First-principles data

- bare Cu(110) surface, MoCl5 adsorbed on a full inhibitor layer of aniline (bound by aniline → C6H6N* + ½ H2; 3.7 per nm²), less one molecule per cell,, 1.08 nm² cell: transition-state theory on optB88-vdW//r2SCAN+rVV10 (remark: not checked against measurements; with estimated vibrations) E$_a$(molecular desorption, 400 °C) in the Arrhenius rate law 3.21 eV, lg(k$_{des}$/s⁻¹), molecular desorption, T = 250 °C -12.7, lg(k$_{des}$/s⁻¹), molecular desorption, T = 400 °C -5.7, lg(k$_{des}$/s⁻¹), molecular desorption, T = 550 °C -1.4
- bare Mo(110) surface, Mo(CO)6 adsorbed on a full inhibitor layer of octylphosphonic acid (bound by OctPO3H2 → PC8H18O3* + ½ H2; 5.9 per nm²), less one molecule per cell,, 1.54 nm² cell: transition-state theory on optB88-vdW//r2SCAN+rVV10 (remark: not checked against measurements; the reference layer relaxed to a lower form; with estimated vibrations) E$_a$(molecular desorption, 250 °C) in the Arrhenius rate law 0.66 eV, lg(k$_{des}$/s⁻¹), molecular desorption, T = 150 °C 8.5, lg(k$_{des}$/s⁻¹), molecular desorption, T = 250 °C 10.0, lg(k$_{des}$/s⁻¹), molecular desorption, T = 350 °C 11.0
- wurtzite CoO(0001) with 5.7 bridging OH per nm² (a model of cobalt's native oxide), tricarbonyl(cycloheptatriene)molybdenum adsorbed, 1.40 nm² cell: transition-state theory on rev-vdW-DF2//r2SCAN+rVV10 (remark: not checked against measurements; includes a rearrangement of the surface; the adsorbed molecule has a nearly broken bond; this method nearly closes the oxide's gap) E$_a$(molecular desorption, 250 °C) in the Arrhenius rate law 0.98 eV, lg(k$_{des}$/s⁻¹), molecular desorption, T = 150 °C 5.9, lg(k$_{des}$/s⁻¹), molecular desorption, T = 250 °C 8.2, lg(k$_{des}$/s⁻¹), molecular desorption, T = 350 °C 9.7, lg(k$_{des}$/s⁻¹), molecular desorption, T = 450 °C 10.7
- bare Ir(111) surface, MoCl5 adsorbed on a full inhibitor layer of aniline (bound by aniline → aniline*; 1.3 per nm²), less one molecule per cell,, 1.59 nm² cell: transition-state theory on rev-vdW-DF2//r2SCAN+rVV10 (remark: not checked against measurements; with estimated vibrations) E$_a$(molecular desorption, 400 °C) in the Arrhenius rate law 3.59 eV, lg(k$_{des}$/s⁻¹), molecular desorption, T = 250 °C -15.6, lg(k$_{des}$/s⁻¹), molecular desorption, T = 400 °C -7.8, lg(k$_{des}$/s⁻¹), molecular desorption, T = 550 °C -2.9
- amorphous HfO$_2$ surface with an OH density of 6.7 nm⁻², H2O adsorbed on a full inhibitor layer of pivalic acid (bound by tBuCOOH + OH* → C5H9O2* + H2O; 3.3 per nm²), 1.19 nm² cell: transition-state theory on rev-vdW-DF2//r2SCAN+rVV10 (remark: r2SCAN+rVV10 missed its lab check on layers' densities and losses; includes a rearrangement of the surface; one patch of a glass that a learned potential made) E$_a$(molecular desorption, 250 °C) in the Arrhenius rate law 0.71 eV, lg(k$_{des}$/s⁻¹), molecular desorption, T = 150 °C 8.2, lg(k$_{des}$/s⁻¹), molecular desorption, T = 250 °C 9.9, lg(k$_{des}$/s⁻¹), molecular desorption, T = 350 °C 11.0, lg(k$_{des}$/s⁻¹), molecular desorption, T = 450 °C 11.7
- bare Ru(0001) surface, (1-ethyl-1,4-cyclohexadiene)(ethylbenzene)ruthenium adsorbed on a full inhibitor layer of (dimethylamino)trimethylsilane (bound by SiMe3(NMe2) → SiC5H14N* + ½ H2; 1.9 per nm²), 1.57 nm² cell: transition-state theory on optB88-vdW//r2SCAN+rVV10 (remark: not checked against measurements; with estimated vibrations) E$_a$(molecular desorption, 250 °C) in the Arrhenius rate law 0.83 eV, lg(k$_{des}$/s⁻¹), molecular desorption, T = 150 °C 9.1, lg(k$_{des}$/s⁻¹), molecular desorption, T = 250 °C 11.0, lg(k$_{des}$/s⁻¹), molecular desorption, T = 350 °C 12.3
- bare W(110) surface, WF6 adsorbed on a full inhibitor layer of butanethiol (bound by BuSH → C4H9S* + ½ H2; 6.1 per nm²), 1.48 nm² cell: transition-state theory on optB88-vdW//r2SCAN+rVV10 (remark: not checked against measurements; the adsorbed precursor is ionized, so this holds only at about one per cell; with estimated vibrations) E$_a$(molecular desorption, 400 °C) in the Arrhenius rate law 0.79 eV, lg(k$_{des}$/s⁻¹), molecular desorption, T = 250 °C 7.8, lg(k$_{des}$/s⁻¹), molecular desorption, T = 400 °C 9.6, lg(k$_{des}$/s⁻¹), molecular desorption, T = 550 °C 10.6
- amorphous Ta$_2$O$_5$ surface with an OH density of 4.7 nm⁻², bis(cyclopentadienyl)dihydridomolybdenum adsorbed, 1.27 nm² cell: transition-state theory on rev-vdW-DF2//r2SCAN+rVV10 (remark: not checked against measurements; one patch of a glass that a learned potential made; the slab has a lower form) E$_a$(molecular desorption, 250 °C) in the Arrhenius rate law 1.00 eV, lg(k$_{des}$/s⁻¹), molecular desorption, T = 150 °C 5.8, lg(k$_{des}$/s⁻¹), molecular desorption, T = 250 °C 8.1, lg(k$_{des}$/s⁻¹), molecular desorption, T = 350 °C 9.6, lg(k$_{des}$/s⁻¹), molecular desorption, T = 450 °C 10.7
- β-Si$_3$N$_4$(0001) with mixed OH/NH termination (6.0 and 6.0 groups per nm², respectively), trimethoxy(propyl)silane adsorbed, 1.50 nm² cell: transition-state theory on rev-vdW-DF2//r2SCAN+rVV10 (remark: not checked against measurements; the slab has a lower form) E$_a$(molecular desorption, 250 °C) in the Arrhenius rate law 0.83 eV, lg(k$_{des}$/s⁻¹), molecular desorption, T = 150 °C 9.5, lg(k$_{des}$/s⁻¹), molecular desorption, T = 250 °C 11.4, lg(k$_{des}$/s⁻¹), molecular desorption, T = 350 °C 12.7
- TiN (100), bare, Mo(CO)6 adsorbed on a full inhibitor layer of 2,2,6,6-tetramethyl-3,5-heptanedione (enol) (bound by Hthd → C11H19O2* + ½ H2; 1.7 per nm²), 1.78 nm² cell: transition-state theory on r2SCAN+rVV10 (remark: not checked against measurements; its electronic state is in doubt; with estimated vibrations) E$_a$(molecular desorption, 250 °C) in the Arrhenius rate law 0.39 eV, lg(A/s⁻¹) for desorption of the undissociated molecule, T = 250 °C 16.4, lg(k$_{des}$/s⁻¹), molecular desorption, T = 150 °C 11.7, lg(k$_{des}$/s⁻¹), molecular desorption, T = 250 °C 12.7
- bare Rh(111) surface, MoO2Cl2 adsorbed on a full inhibitor layer of butanethiol (bound by BuSH → C4H9S* + ½ H2; 7.0 per nm²), less one molecule per cell,, 0.99 nm² cell: transition-state theory on rev-vdW-DF2//r2SCAN+rVV10 (remark: not checked against measurements; its electronic state is in doubt; r2SCAN+rVV10's magnetism here may be an artefact; the reference layer relaxed to a lower form; with estimated vibrations) E$_a$(molecular desorption, 400 °C) in the Arrhenius rate law 0.47 eV, lg(k$_{des}$/s⁻¹), molecular desorption, T = 250 °C 11.8, lg(k$_{des}$/s⁻¹), molecular desorption, T = 400 °C 12.9
- amorphous Al$_2$O$_3$ surface with an OH density of 7.2 nm⁻², diethylzinc adsorbed on a full inhibitor layer of (dimethylamino)trimethylsilane (bound by SiMe3(NMe2) + H* → SiC3H9* + C2H7N; 2.7 per nm²), less one molecule per cell,, 1.11 nm² cell: transition-state theory on optB88-vdW//r2SCAN+rVV10 (remark: not checked against measurements; one patch of a glass that a learned potential made; the slab has a lower form; with estimated vibrations) E$_a$(molecular desorption, 250 °C) in the Arrhenius rate law 1.27 eV, lg(k$_{des}$/s⁻¹), molecular desorption, T = 150 °C 3.6, lg(k$_{des}$/s⁻¹), molecular desorption, T = 250 °C 6.5, lg(k$_{des}$/s⁻¹), molecular desorption, T = 350 °C 8.4